DFT results

formula & system & theory & remark & result \\
\hline
polar orthorhombic (Pca21) HfO2 with Dy on 12.5% of the cation sites and compensating vacancies on 3.12% of the O sites & unstressed, one Hf28Dy4O62 special quasi-random structure, single-domain, long axis labelled 1, positive 3 along the polarization relative to the fluorite parent phase & DFT-r2SCAN & not checked against measurements & piezoelectric charge constant d33 -0.8 pm/V; piezoelectric charge constant d31 -0.2 pm/V; piezoelectric charge constant d32 -2.4 pm/V; piezoelectric charge constant d15 1.5 pm/V; piezoelectric charge constant d24 8.0 pm/V; d33,f (clamped film, along c) -1.70 pm/V \\
HfO2 (polar orthorhombic, Pca2_1) co-doped with Al on 12.5% and Ti on 6.25% of cation sites, with charge-compensating vacancies on 3.12% of the O sublattice & unstressed, one Hf26Al4Ti2O62 special quasi-random structure, single-domain, long axis labelled 1, positive 3 along the polarization relative to the fluorite parent phase & DFT (LDA) & not checked against measurements; uncertain, as one strain is very soft & piezoelectric charge constant d33 -6.9 pm/V; piezoelectric charge constant d31 -4.0 pm/V; piezoelectric charge constant d32 -3.7 pm/V; piezoelectric charge constant d15 -3.6 pm/V; piezoelectric charge constant d24 8.6 pm/V \\
wurtzite AlN in which Mg replaces 6.25% of the cations and 2.08% of the N sites are left vacant for charge compensation & stress-free, Al45Mg3N47 SQS supercell, one configuration, monodomain & DFT-PBEsol & the same calculation in r2SCAN+rVV10 missed its lab check & piezoelectric charge constant d33 7.5 pm/V; piezoelectric charge constant d31 -2.9 pm/V; piezoelectric charge constant d15 -3.5 pm/V; d33,f (clamped film, along c) 5.51 pm/V \\
Cd-doped wurtzite ZnO with Cd on 33.3% of cation sites & stress-free, Zn32Cd16O48 SQS supercell, one configuration, monodomain & DFT-r2SCAN & the same calculation in r2SCAN+rVV10 missed its lab check & piezoelectric charge constant d33 19.2 pm/V; piezoelectric charge constant d31 -9.1 pm/V; piezoelectric charge constant d15 -17.8 pm/V; d33,f (clamped film, along c) 8.09 pm/V \\
polar orthorhombic (Pca2_1) ZrO2, Mo on 12.5% of cation sites, compensating cation vacancies on 6.25% of cation sites & unstressed, one Zr26Mo4O64 special quasi-random structure, single-domain, long axis labelled 1, positive 3 along the polarization relative to the fluorite parent phase & DFT-PBEsol & not checked against measurements; uncertain, as one strain is very soft; functionals disagree widely & piezoelectric charge constant d33 -2.4 pm/V \\
polar orthorhombic (Pca21) Hf0.5Zr0.5O2 with Ga on 18.8% of the cation sites and compensating vacancies on 4.69% of the O sites & unstressed, one Hf13Zr13Ga6O61 special quasi-random structure, single-domain, long axis labelled 1, positive 3 along the polarization relative to the fluorite parent phase & DFT (LDA) & not checked against measurements & piezoelectric charge constant d33 -4.5 pm/V; piezoelectric charge constant d31 1.0 pm/V; piezoelectric charge constant d32 -1.9 pm/V; piezoelectric charge constant d15 1.5 pm/V; piezoelectric charge constant d24 7.1 pm/V; d33,f (clamped film, along c) -4.86 pm/V \\
polar Pca2₁ HfO2 with cation-site Nb and anion-site N fractions of 12.5% and 6.25% respectively & unstressed, one Hf28Nb4O60N4 special quasi-random structure, single-domain, long axis labelled 1, positive 3 along the polarization relative to the fluorite parent phase & r²SCAN+rVV10 & not checked against measurements & piezoelectric charge constant d33 -1.3 pm/V; piezoelectric charge constant d31 -3.5 pm/V; piezoelectric charge constant d32 -2.0 pm/V; piezoelectric charge constant d15 -3.8 pm/V; piezoelectric charge constant d24 7.1 pm/V; d33,f (clamped film, along c) -2.91 pm/V \\
wurtzite GaN alloyed with Zn and Mo at 12.5% and 4.17% of the cation sites, respectively & stress-free, Ga40Zn6Mo2N48 SQS supercell, one configuration, monodomain & DFT-PBEsol & the same calculation in r2SCAN+rVV10 missed its lab check; the gap is narrow, which makes responses unsure & piezoelectric charge constant d33 3.4 pm/V; piezoelectric charge constant d31 -1.7 pm/V; piezoelectric charge constant d15 -2.9 pm/V; d33,f (clamped film, along c) 2.40 pm/V \\
wurtzite GaN alloyed with Ca and Ge at 25% and 25% of the cation sites, respectively & stress-free, Ga24Ca12Ge12N48 SQS supercell, one configuration, monodomain & DFT-r2SCAN & the same calculation in r2SCAN+rVV10 missed its lab check & piezoelectric charge constant d33 7.1 pm/V; piezoelectric charge constant d31 -3.2 pm/V; piezoelectric charge constant d15 -2.8 pm/V; d33,f (clamped film, along c) 4.39 pm/V \\
wurtzite GaN with Sr on 12.5% of the cation sites and Ge on 12.5% of the cation sites & stress-free, one quasi-random Ga36Sr6Ge6N48 cell, single domain & DFT-PBEsol & the same calculation in r2SCAN+rVV10 missed its lab check; the gap is narrow, which makes responses unsure & piezoelectric charge constant d33 3.7 pm/V; piezoelectric charge constant d31 -1.7 pm/V; piezoelectric charge constant d15 -4.5 pm/V; d33,f (clamped film, along c) 2.57 pm/V \\
Al-doped wurtzite Ga0.75Sc0.25N with Al on 25% of cation sites & stress-free, Ga24Sc12Al12N48 SQS supercell, one configuration, monodomain & DFT-PBEsol & the same calculation in r2SCAN+rVV10 missed its lab check & piezoelectric charge constant d33 11.4 pm/V; piezoelectric charge constant d31 -4.4 pm/V; piezoelectric charge constant d15 -3.4 pm/V; d33,f (clamped film, along c) 7.11 pm/V \\
Lu-doped wurtzite AlN with Lu on 25% of cation sites & stress-free, Al36Lu12N48 SQS supercell, one configuration, monodomain & DFT-PBEsol & the same calculation in r2SCAN+rVV10 missed its lab check & piezoelectric charge constant d33 14.9 pm/V; piezoelectric charge constant d31 -6.0 pm/V; piezoelectric charge constant d15 -3.6 pm/V; d33,f (clamped film, along c) 8.76 pm/V \\
Dy-doped wurtzite GaN with Dy on 4.17% of cation sites & stress-free, Ga46Dy2N48 SQS supercell, one configuration, monodomain & DFT-r2SCAN & the same calculation in r2SCAN+rVV10 missed its lab check & piezoelectric charge constant d33 3.1 pm/V; piezoelectric charge constant d31 -1.6 pm/V; piezoelectric charge constant d15 -3.2 pm/V; d33,f (clamped film, along c) 2.24 pm/V \\
wurtzite Al0.67Sc0.33N doped with Si (12.5% of cation sites), charge-compensated by cation vacancies (4.17% of cation sites) & stress-free, Al24Sc16Si6N48 SQS supercell, one configuration, monodomain & DFT-r2SCAN & the same calculation in r2SCAN+rVV10 missed its lab check & piezoelectric charge constant d33 14.4 pm/V; piezoelectric charge constant d31 -5.1 pm/V; piezoelectric charge constant d15 -2.8 pm/V; d33,f (clamped film, along c) 9.29 pm/V \\
wurtzite AlN alloyed with Ca and Ti at 4.17% and 4.17% of the cation sites, respectively & stress-free, Al44Ca2Ti2N48 SQS supercell, one configuration, monodomain & r²SCAN+rVV10 & this method missed its lab check & piezoelectric charge constant d33 6.6 pm/V; piezoelectric charge constant d31 -2.6 pm/V; piezoelectric charge constant d15 -2.8 pm/V; d33,f (clamped film, along c) 4.84 pm/V \\
wurtzite ZnO with Mg on 50% of the cation sites, with the dopants filling adjacent basal planes in turn & stress-free, Zn24Mg24O48 cell, single domain & DFT-PBEsol & the same calculation in r2SCAN+rVV10 missed its lab check & piezoelectric charge constant d33 17.3 pm/V; piezoelectric charge constant d31 -7.5 pm/V; piezoelectric charge constant d15 -10.5 pm/V; d33,f (clamped film, along c) 8.79 pm/V \\